{"compound": "Al2B3N5", "space_group": "#119", "system": "P = 5 GPa", "method": "HSE06", "volume change [%]": -1.576}
{"compound": "MgBaO2", "space_group": "#129", "system": "P = 12 GPa", "method": "HSE06", "volume change [%]": -9.304}
{"compound": "Cs2GeF2Cl4", "space_group": "#139", "system": "P = 1 GPa", "method": "r²SCAN", "volume change [%]": -6.851}
{"compound": "double perovskite La2MgGeO6", "system": "P = 20 GPa", "method": "HSE06", "volume change [%]": -9.206}
{"compound": "B2NP", "space_group": "#122", "system": "P = 6 GPa", "method": "r²SCAN", "volume change [%]": -2.331}
{"compound": "InMgCa", "space_group": "#129", "system": "P = 4 GPa", "method": "r²SCAN", "volume change [%]": -8.479}
{"compound": "Sn2Si3C4Ge", "space_group": "R3m", "system": "at 6 GPa", "method": "r²SCAN", "volume change [%]": -3.798}
{"compound": "Ga2InP2As", "space_group": "#119", "system": "P = 6 GPa", "method": "r²SCAN", "volume change [%]": -6.592}
{"compound": "AlB4N5", "space_group": "#119", "system": "P = 2.5 GPa", "method": "r²SCAN", "volume change [%]": -0.726}
{"compound": "SrCa2O3", "space_group": "P-3m1", "system": "at 6 GPa", "method": "r²SCAN", "volume change [%]": -4.868}
{"compound": "NbHfO4", "space_group": "#119", "system": "P = 4 GPa", "method": "r²SCAN", "volume change [%]": -2.316}
{"compound": "Al3In2As3P2", "space_group": "#160", "system": "P = 3 GPa", "method": "r²SCAN", "volume change [%]": -3.731}